When cyclo[CCH2CH2CHCHCH2CH2CH] adsorbed on Ir(111) precovered with 3.9 O per nm² (supercell area of 1.03 nm²) is calculated with rev-vdW-DF2, the shortest bond from adsorbate C to surface Ir is 2.07 Å and the longest C-C bond length within the adsorbate is 1.55 Å.
When a freestanding [2-1-10]-oriented nanowire, 0.63 nm in diameter, of Os (P63/mmc, #194) (alternative magnetic configuration, 6 atoms per period, site moments of up to 0.39 μ_B totaling 1.03 μ_B) is calculated with r²SCAN (remark: its moments are unsure), the relative energy per 6-atom cell (above its nonmagnetic state) is -0.001 eV.
When Al on Hf's site in a stack of monoclinic HfO2(010) between TiN(001) electrodes with 3.7 more O per nm² (5.9 Å from the electrode's outer plane at interface 1, in the monoclinic HfO2, at a site bonded to 7 O, 9.4×10¹³ per cm²) is calculated with LAK (remark: one site in one model), the charge state at the electrode's Fermi level is -1 e, the number of Bader electrons that the electrode gains from the defect is -0.45 and the Bader charge of the Al atom is 2.60 e.
We ran ωB97X-D3(BJ) on gaseous Sn(NEtMe)4⁺ (doublet, cation of: tetrakis(ethylmethylamido)tin) and found that its Hirshfeld charge on the Sn atom is 0.68 e, its least positive Hirshfeld charge on one ethylmethylamido ligand is -0.03 e, its most positive Hirshfeld charge on one ethylmethylamido ligand is 0.41 e, its Hirshfeld spin population on the Sn atom is 0.02, its lowest Hirshfeld spin population on one ethylmethylamido ligand is 0.00 and its highest Hirshfeld spin population on one ethylmethylamido ligand is 0.96.
When an O atom (bonded to 2 Ga and 1 Zn; 2.83 Å from the defect) at an O vacancy holding one H (charge -1; as H on metal; the missing O was bonded to 1 Ga and 3 Zn; nearest metals Zn at 2.0 Å, Ga at 2.0 Å, In at 2.1 Å, Zn at 2.8 Å and Ga at 2.9 Å) in a-InGaZnO4 model prepared by cooling at 3 K/ps is calculated with r²SCAN (remark: such values missed their lab check; a learned potential made the glass; metals trap two of the electrons, and in HSE06 such forms are almost never as stable as charge +1), the quadrupole coupling C_Q of ¹⁷O is 4.84 MHz and the field-gradient asymmetry η is 0.33.
When a vacuum-separated ZrO2 (112) slab containing 8 cation planes and constructed from the tetragonal structure (space group P42/nmc) ((a, b, c) = (3.6, 3.6, 5.2) Å for indexing, bare slab in a (2 × 1) simulation cell) is calculated with PBEsol on r2SCAN+rVV10 geometries (remark: not checked against measurements), the energy of the crystal that it was cut from relative to the bulk monoclinic (P21/c) phase is 78.7 meV per cation.
When the gas-phase reaction AlH(CH3)F → AlH(CH3) + F is calculated with CCSD(T)//PBE0-D3(BJ) (remark: not checked against measurements), the reaction enthalpy at 298 K is 668.7 kJ/mol.
When the first transition state in the aqueous cleavage of the Ge-O bond of GeCl(OH)2-OGeH3 (a cluster model of GeO2) by HF (3 further explicit waters, etchant at 1 mol/L, associative path; at this point: Ge-F forms and 2 H transfers) is calculated with B3LYP-D4/C-PCM, the Ge-O distance (bond to the leaving group) is 1.764 Å, the magnitude of the imaginary frequency is 149 cm-1, the Ge-F distance (forming bond) is 2.415 Å and the angle between the forming bond and the bond to the leaving group is 84 degrees.
When a metal with a share of the trapped electrons at an O vacancy (charge 0) in non-crystalline In–Ga–Zn oxide with [In]:[Ga]:[Zn] = 1:1:4 is calculated with HSE06 ΔSCF on r2SCAN geometries (remark: not checked against measurements; a learned potential made the glass), the core-level Zn 2p binding-energy shift (relative to its element's mean in the defect-free film, mean over 13 sites where that is Zn) is 0.13 eV, the core-level Zn 2p binding-energy shift (relative to its element's mean in the defect-free film, lowest of 13 sites where that is Zn) is -0.20 eV, the core-level Zn 2p binding-energy shift (relative to its element's mean in the defect-free film, highest of 13 sites where that is Zn) is 0.80 eV and the scatter (1σ) of the core-level Zn 2p binding-energy shift (over 13 sites where that is Zn) is 0.31 eV.
We ran GGA-PBEsol on Al replacing Ni at the (011) twin boundary in NiSi with the MnP structure (1 solute atom per 0.66 nm²) (remark: not checked against measurements) and found that its Rice-Wang change in the work of separation per solute atom (negative if embrittling) (solute left where the cleavage finds it) is -0.83 eV.
When gaseous CuBr (name: copper monobromide) is calculated with ωB97M-V//ωB97X-D3(BJ), the Br 4p share of the orbital emptied by vertical ionization is 85 %, the Cu 3d share of the orbital emptied by vertical ionization is 14 % and the root-mean-square radius of the orbital emptied by vertical ionization is 1.5 Å.
We ran r²SCAN on Si3N4 (P63/m, #176) (β-Si3N4 structure, uniaxial compression along [0001], all other stress components relaxed) (remark: past the peak, where the crystal may have given way; past the first instability in r2SCAN) and found that its transverse strain (along [2-1-10], at 26% compressive strain) is 5.8 %.